First-principles data

PdSb2O6 (space group #136) (at 600 K) was studied in r²SCAN, where its frequency below which heat is carried in 100 nm grains (50%) equals 105 cm-1 and its frequency below which heat is carried in 100 nm grains (90%) equals 208 cm-1.

Within r²SCAN, MgMnTiS4 (space group #74) (at 300 K) is found to have a frequency below which heat is carried in 100 nm grains (50%) of 52 cm-1 and a frequency below which heat is carried in 100 nm grains (90%) of 188 cm-1.

Within r²SCAN, LiInSi2O6 (space group C2/c) (at 300 K) is found to have a frequency below which heat is carried in 100 nm grains (50%) of 93 cm-1 and a frequency below which heat is carried in 100 nm grains (90%) of 284 cm-1.

Within r²SCAN+U, CoSb2O4 (space group #84) (at 600 K) is found to have a frequency below which heat is carried in 100 nm grains (50%) of 52 cm-1 and a frequency below which heat is carried in 100 nm grains (90%) of 325 cm-1.

Within r²SCAN, SrS3 (strontium trisulfide) (space group #113) (at 300 K) is found to have a frequency below which heat is carried in 100 nm grains (50%) of 58 cm-1 and a frequency below which heat is carried in 100 nm grains (90%) of 116 cm-1.

Cd4Te3Se (space group R3m) (at 300 K) was studied in r²SCAN+rVV10, where its frequency below which heat is carried in 100 nm grains (50%) equals 31 cm-1 and its frequency below which heat is carried in 100 nm grains (90%) equals 85 cm-1.

Within r²SCAN+rVV10, K3Y2ScS6 (space group #12) (at 600 K) is found to have a frequency below which heat is carried in 100 nm grains (50%) of 71 cm-1 and a frequency below which heat is carried in 100 nm grains (90%) of 156 cm-1.

Within r²SCAN+rVV10, AgInTe2 (silver indium ditelluride) (space group #115) (at 300 K) is found to have a frequency below which heat is carried in 100 nm grains (50%) of 34 cm-1 and a frequency below which heat is carried in 100 nm grains (90%) of 81 cm-1.

Within r²SCAN, CaAl2S4 (calcium thioaluminate) (space group #66) (at 600 K) is found to have a frequency below which heat is carried in 100 nm grains (50%) of 104 cm-1 and a frequency below which heat is carried in 100 nm grains (90%) of 371 cm-1.

SrMnSi2O6 (space group #15) (at 300 K) was studied in r²SCAN+U, where its frequency below which heat is carried in 100 nm grains (50%) equals 100 cm-1 and its frequency below which heat is carried in 100 nm grains (90%) equals 454 cm-1.

Zn2MnS3 (space group #9) (at 300 K) was studied in r²SCAN, where its frequency below which heat is carried in 100 nm grains (50%) equals 64 cm-1 and its frequency below which heat is carried in 100 nm grains (90%) equals 136 cm-1.

Within r²SCAN, BaSr2TiO5 (space group #71) (at 300 K) is found to have a frequency below which heat is carried in 100 nm grains (50%) of 105 cm-1 and a frequency below which heat is carried in 100 nm grains (90%) of 341 cm-1.

Within r²SCAN+rVV10, TeSeF (space group #2) (at 300 K) is found to have a frequency below which heat is carried in 100 nm grains (50%) of 58 cm-1 and a frequency below which heat is carried in 100 nm grains (90%) of 147 cm-1.

Th3Bi4 (space group I-43d) (at 600 K) was studied in r²SCAN+rVV10, where its frequency below which heat is carried in 100 nm grains (50%) equals 46 cm-1 and its frequency below which heat is carried in 100 nm grains (90%) equals 94 cm-1.

Ce3CuSiS7 (space group P63) (at 300 K) was studied in r²SCAN, where its frequency below which heat is carried in 100 nm grains (50%) equals 44 cm-1 and its frequency below which heat is carried in 100 nm grains (90%) equals 117 cm-1.

Pr2O2S (praseodymium oxysulphide) (space group #164) (at 600 K) was studied in r²SCAN, where its frequency below which heat is carried in 100 nm grains (50%) equals 82 cm-1 and its frequency below which heat is carried in 100 nm grains (90%) equals 169 cm-1.

MnInCr2O6 (space group P1) (at 600 K) was studied in r²SCAN+U, where its frequency below which heat is carried in 100 nm grains (50%) equals 89 cm-1 and its frequency below which heat is carried in 100 nm grains (90%) equals 284 cm-1.

Within r²SCAN, Sr6CaSn(BO3)6 (space group R-3) (at 300 K) is found to have a frequency below which heat is carried in 100 nm grains (50%) of 53 cm-1 and a frequency below which heat is carried in 100 nm grains (90%) of 194 cm-1.

Within r²SCAN, AgVO3 (silver vanadium trioxide) (space group #148) (at 300 K) is found to have a frequency below which heat is carried in 100 nm grains (50%) of 61 cm-1 and a frequency below which heat is carried in 100 nm grains (90%) of 303 cm-1.

K2Mg(SeO3)2 (space group R-3m) (at 300 K) was studied in r²SCAN, where its frequency below which heat is carried in 100 nm grains (50%) equals 89 cm-1 and its frequency below which heat is carried in 100 nm grains (90%) equals 305 cm-1.

Within r²SCAN, Sc4OsCl4 (space group C2/c) (at 300 K) is found to have a frequency below which heat is carried in 100 nm grains (50%) of 61 cm-1 and a frequency below which heat is carried in 100 nm grains (90%) of 165 cm-1.

Ca2CdP2 (space group Cmc21) (at 600 K) was studied in r²SCAN, where its frequency below which heat is carried in 100 nm grains (50%) equals 52 cm-1 and its frequency below which heat is carried in 100 nm grains (90%) equals 176 cm-1.

CrF2 (chromous fluoride) (space group #14) (at 300 K) was studied in r²SCAN+U, where its frequency below which heat is carried in 100 nm grains (50%) equals 91 cm-1 and its frequency below which heat is carried in 100 nm grains (90%) equals 344 cm-1.

EuTiO3Cl (space group #12) (at 300 K) was studied in r²SCAN, where its frequency below which heat is carried in 100 nm grains (50%) equals 75 cm-1 and its frequency below which heat is carried in 100 nm grains (90%) equals 291 cm-1.